{"formula": "Na3Pr2TbTe6", "sg": "C2/m", "xc": "r2SCAN+rVV10", "electron effective mass along a [mₑ]": 0.40, "b-axis electron effective mass [mₑ]": 0.40, "electron effective mass perpendicular to the ab plane [mₑ]": 0.57}
{"formula": "WCoLa3O6S3", "sg": "P6_3/m, no. 176", "xc": "r2SCAN meta-GGA", "me* (∥ ab) [mₑ]": 12, "me* along c [mₑ]": 1.2}
{"formula": "Bi2TlO4Cl", "sg": "P4/mmm, no. 123", "xc": "r2SCAN meta-GGA", "me* (∥ ab) [mₑ]": 0.27, "me* along c [mₑ]": 0.46}
{"formula": "NaYZnS3O12", "sg": "R3c, no. 161", "xc": "r2SCAN meta-GGA", "me* (∥ ab) [mₑ]": 0.53, "me* along c [mₑ]": 0.62}
{"formula": "Ba3BPS7", "sg": "Pnma, no. 62", "xc": "r2SCAN+rVV10", "b-axis electron effective mass [mₑ]": 0.51, "me* along c [mₑ]": 1.4, "electron effective mass along a [mₑ]": 2.0}
{"formula": "KLiSe", "sg": "P4/nmm", "xc": "r2SCAN meta-GGA", "me* (∥ ab) [mₑ]": 0.33, "me* along c [mₑ]": 0.28}
{"formula": "ordered RbNaSe0.5S0.5", "sg": "P4mm, no. 99", "xc": "r2SCAN+rVV10", "me* (∥ ab) [mₑ]": 0.29, "me* along c [mₑ]": 0.28}
{"formula": "C12H15ClN2O2S", "sg": "P-1, no. 2", "xc": "r2SCAN+rVV10", "conduction-band effective mass at 7° from the a axis [mₑ]": 4.5, "electron effective mass me* at 10° to [01−1] [mₑ]": 7.2, "electron effective mass me* at 9° to [1−1−1] [mₑ]": 19}
{"formula": "CaPbCdO2Cl2", "sg": "Cm", "xc": "r2SCAN meta-GGA", "b-axis electron effective mass [mₑ]": 0.67, "electron effective mass along a [mₑ]": 0.71, "electron effective mass perpendicular to the ab plane [mₑ]": 12}
{"formula": "NZP-type caesium zirconium phosphate", "xc": "r2SCAN meta-GGA", "me* (∥ ab) [mₑ]": 5.0, "me* along c [mₑ]": 5.6}
{"formula": "C12H30N4O4", "sg": "P-1, no. 2", "xc": "r2SCAN+rVV10", "conduction-band effective mass at 13° from the a axis [mₑ]": 1.2, "electron effective mass me* at 11° to [01−1] [mₑ]": 3.4, "electron effective mass m* along a direction tilted 25° from the reciprocal axis b* [mₑ]": 7.4}
{"formula": "GaBe2KF8", "sg": "C2/m, no. 12", "xc": "r2SCAN meta-GGA", "b-axis electron effective mass [mₑ]": 0.67, "conduction-band effective mass along the bc-plane normal [mₑ]": 0.74, "me* along c [mₑ]": 0.91}
{"formula": "WMg2CuO6", "sg": "P2_1/c, no. 14", "xc": "r2SCAN meta-GGA", "conduction-band effective mass at 3° from the a axis [mₑ]": 3.0, "b-axis electron effective mass [mₑ]": 3.1, "electron m* at 3° relative to the a–b plane normal [mₑ]": 36}
{"formula": "ordered K0.5Na0.5BiTi2O6", "sg": "Amm2, no. 38", "xc": "r2SCAN meta-GGA", "b-axis electron effective mass [mₑ]": 0.79, "electron effective mass along a [mₑ]": 0.79}
{"formula": "Mn2O4B", "sg": "P2_1/c, no. 14", "xc": "r2SCAN+U", "electron m* at 6° relative to the a–b plane normal [mₑ]": 6.9, "conduction-band effective mass at 6° from the a axis [mₑ]": 16, "b-axis electron effective mass [mₑ]": 34}
{"formula": "MoMg2CaN4", "sg": "Pmn2_1, no. 31", "xc": "r2SCAN meta-GGA", "electron effective mass along a [mₑ]": 1.5, "me* along c [mₑ]": 1.9, "b-axis electron effective mass [mₑ]": 10}
{"formula": "Sr2NpZrS6", "sg": "P21/c", "xc": "r2SCAN+rVV10", "b-axis electron effective mass [mₑ]": 6.1, "electron eff. mass (25° off the (100) normal) [mₑ]": 8.5, "electron effective mass me* at 5° to [10−1] [mₑ]": 30}
{"formula": "LiBaLaTe3", "sg": "Cmcm", "xc": "r2SCAN+rVV10", "electron effective mass along a [mₑ]": 0.34, "b-axis electron effective mass [mₑ]": 0.58, "me* along c [mₑ]": 0.79}
{"formula": "V4Bi3LaO16", "sg": "C222, no. 21", "xc": "r2SCAN meta-GGA", "electron effective mass along a [mₑ]": 0.81, "b-axis electron effective mass [mₑ]": 6.8}
{"formula": "Sr4CoMn2O9", "sg": "P1", "xc": "r2SCAN+U", "electron effective mass me* at 24° to [10−1] [mₑ]": 14, "electron effective mass me* at 9° to [101] [mₑ]": 29, "electron effective mass m* along a direction tilted 17° from the reciprocal axis b* [mₑ]": 30}
{"formula": "C16H12FNO5S", "sg": "P-1", "xc": "r2SCAN+rVV10", "electron effective mass me* at 12° to [011] [mₑ]": 8.3, "electron effective mass me* at 3° to [01−1] [mₑ]": 9.9, "electron eff. mass (6° off the (100) normal) [mₑ]": 28}
{"formula": "Ag10Si4O13", "sg": "P-1", "xc": "r2SCAN meta-GGA", "electron m* at 11° relative to the a–b plane normal [mₑ]": 0.45, "electron effective mass me* at 9° to [1−10] [mₑ]": 0.55, "electron effective mass me* at 8° to [110] [mₑ]": 0.60}
{"formula": "ordered Cs0.25K0.75H", "sg": "I4/mmm, no. 139", "xc": "r2SCAN+rVV10", "me* (∥ ab) [mₑ]": 0.54, "me* along c [mₑ]": 0.52}
{"formula": "Na2TlLaF8", "sg": "Pmmm", "xc": "r2SCAN meta-GGA", "electron effective mass along a [mₑ]": 0.77, "b-axis electron effective mass [mₑ]": 1.1, "me* along c [mₑ]": 1.5}